AgMg2InTe4 [I-42m, tetragonal] | PBEsol, with HSE06's band energies | acoustic phonon contribution to electron resistivity (to the nearest 5%) 0.00 % | electron transport relaxation time τ_e 70 fs | electron mobility along the highest-mobility axis (full matrix elements) 780 cm²/(V s) | absolute value of the Seebeck coefficient S at n = 10¹⁸ cm⁻³ (n-type, same model) 240 μV K⁻¹ | m*_DOS (electrons, HSE06 bands) 0.16 m₀ | in-plane (basal) mobility of electrons in a uniaxial crystal 780 cm²/(V s)
2H-tungsten(IV) sulfide, carriers: both | PBEsol, with HSE06's band energies | acoustic phonon contribution to electron resistivity (to the nearest 5%) 25 % | m*_DOS (electrons, HSE06 bands) 1.80 m₀ | full-matrix-element hole mobility along the axis where it is largest 820 cm²/(V s) | in-plane hole mobility (ab plane of a tetragonal, trigonal or hexagonal crystal) 820 cm²/(V s) | mobility of holes in the c direction for tetragonal, trigonal or hexagonal symmetry 430 cm²/(V s) | weighted hole mobility μ(m*_DOS/m_e)^(3/2) 340 cm²/(V s)